At the LDA on PBEsol geometries level, randomly distributed substitutional C on Si sites in CoSi [P2₁3, cubic] (12% of Si sites, equivalent to 6.2 per 100 total lattice sites) shows a density of states at the Fermi level of 0.24 states/(eV atom).
According to RPBE on rescaled r2SCAN geometries, a freestanding [100]-oriented nanowire, 0.42 nm in diameter, of CoSi₂ [Fm3̄m, cubic] (6-atom Co₂Si₄ repeat unit) has a density of states at the Fermi level of 0.509 states/(eV atom).
At the PBEsol + non-self-consistent spin-orbit coupling on rescaled r2SCAN geometries level, an isolated 1.05 nm thick (110) slab of RhAl [Pm3̄m, cubic] (5-atomic-layer-thick film) shows a density of states at the Fermi level of 0.332 states/(eV atom).
At the PBEsol on rescaled r2SCAN geometries level, a freestanding [100]-oriented nanowire, 0.43 nm in diameter, of Ru₂Si [Pnma, orthorhombic] (6-atom Ru₄Si₂ repeat unit) shows a density of states at the Fermi level of 1.01 states/(eV atom).
According to PBEsol on rescaled r2SCAN geometries, a freestanding [110]-oriented nanowire, 1.24 nm in diameter, of TaP [I4₁md, tetragonal] (36-atom Ta₁₈P₁₈ repeat unit) (remark: partly reconstructed from the ideal cut) has a density of states at the Fermi level of 0.511 states/(eV atom).
At the r2SCAN on PBEsol geometries level, randomly distributed substitutional C on Si sites in WSi₂ [I4/mmm, tetragonal] (18% of Si sites, equivalent to 12.2 per 100 total lattice sites) (remark: the lattice partly rebuilt itself on relaxing; a cell changed shape, which a film might not allow; some light atoms bonded to each other) shows a density of states at the Fermi level of 0.27 states/(eV atom).
According to GGA-PBEsol, chemical (antisite) disorder in Al₂Y [Fd3̄m, cubic] (long-range order parameter S = 0.76, with 1 fully ordered and 0 fully disordered) has a density of states at the Fermi level of 0.57 states/(eV atom) and a total energy per atom referenced to the perfect lattice of 0.164 eV per atom.
According to RPBE on rescaled r2SCAN geometries, an isolated 1.13 nm thick (112) slab of NbAs [I4₁md, tetragonal] (10 atomic layers thick, inequivalent surfaces, Nb termination on top) (remark: functionals differ widely on its moments) has a density of states at the Fermi level of 0.738 states/(eV atom).
According to r2SCAN on PBEsol geometries, chemical (antisite) disorder in Mo₅Si₃ [I4/mcm, tetragonal] (long-range order parameter S = 0.76, with 1 fully ordered and 0 fully disordered) has a density of states at the Fermi level of 0.60 states/(eV atom) and a total energy per atom referenced to the perfect lattice of 0.188 eV per atom.
At the r²SCAN level, an isolated 1.28 nm thick (0001) slab of WC [P6̄m2, hexagonal] (9-layer slab, W-terminated on both sides) shows a density of states at the Fermi level of 0.174 states/(eV atom).
At the GGA-PBEsol level, randomly distributed substitutional Si on Ta sites in TaSi₂ [P6₂22, hexagonal] (17% of Ta sites, equivalent to 5.8 per 100 total lattice sites) (remark: many defects may have changed form on relaxing) shows a density of states at the Fermi level of 0.31 states/(eV atom).
At the LDA on PBEsol geometries level, randomly distributed substitutional Rh on Si sites in Rh₂Si [Pnma, orthorhombic] (19% of Si sites, equivalent to 6.2 per 100 total lattice sites) (remark: the perfect host distorts too) shows a density of states at the Fermi level of 0.98 states/(eV atom).